| Formula | Symmetry | System | Method | Remark | Result |
|---|---|---|---|---|---|
| isolated neutral La–Re atom pair | - | lowest-energy spin-unrestricted solution found | scalar-relativistic PBE0 | unlike r2SCAN's | net number of unpaired electrons at 0.7 Å 6; net number of unpaired electrons at 0.8 Å 2 |
| fluorinated α-Al2O3(0001), with 10.2 F per nm² | - | top Al atom (originally bonded to 3 F and 3 O) carrying 2 PMe3, in a rebuilt form of the surface, 1.37 nm² cell | r2SCAN+rVV10 | a state may be metastable; the surface has many rebuilt forms, and lower ones may exist | distance the Al atom is displaced outwards 0.97 Å |
| clean AlN(10-10) | - | ordered monolayer of the sulfonic acid C10H5F17O3S (R-SO3H → RSO3* + H*, R = 1H,1H,2H,2H-perfluorodecyl, H* on a surface anion), 2.16 molecules per square nanometre, with 1 in the computational cell | BEEF-vdW on rev-vdW-DF2 geometries | not checked against measurements | reaction energy per molecule relative to the uncoated surface and gas-phase molecules (negative = favorable) -5.30 eV |
| Mo | Im-3m, #229 | substitutional Ti-Cl pair (both on Mo sites), supercell, N_sites = 108 | r2SCAN | this method missed its lab check on indium's pairs in Cu and Ag | maximum binding energy among the configurations examined (attraction positive) 0.232 eV |
| reaction AlH3(N(CH3)3)* → AlH2(N(CH3)3)* + H* on Al/Ir-terminated IrAl(110) precovered with 9.8 F per nm² | - | in-plane cell area 1.02 nm² | harmonic transition-state theory on RPBE//rev-vdW-DF2 | the layer has a lower arrangement that the search missed; the surface itself rearranges; counts from the reactant's rearranged layer; the top may be too high, as its layer is in a higher form than the reactant's; the search may have missed a lower arrangement of the layer; may include a further rebuilding of the surface; may be too fast, as any rise to the separated fragments isn't counted | common logarithm of the reaction probability per surface collision from the gas phase at 300 °C, layer blocking not included 0.0 |
| near-interface H interstitial at HfO2 on GaN(0001) | - | depth 0.1 Å in GaN from interface 2 (N-polar (000-1) GaN/HfO2), q = +1: bonded to 1 N, q = -1: bonded to 3 Hf | HISS | one site in one model; includes a wider rearrangement of the stack; not converged with the cell's size; the same calculation in HSE06 missed its lab check | +1/-1 CTL relative to the GaN VBM 2.74 eV |
| pristine GaN(10-10) | - | I atom (bonded to Ga of the surface) of reacted SiH2I2 (split into H2ISi (on Ga and N) and I (on Ga)), adsorbed at an areal density of 1.01/nm² | PBEsol ΔSCF on r2SCAN+rVV10 geometries | not checked against measurements; other products may be lower | I 3d5/2 binding energy minus that of I bonded to Si in gaseous SiH2I2 -2.07 eV |
| LiF | Fm-3m, #225 | tensile loading in the [111] direction, uniaxial stress state | r2SCAN | - | small-strain Young's modulus 164 GPa |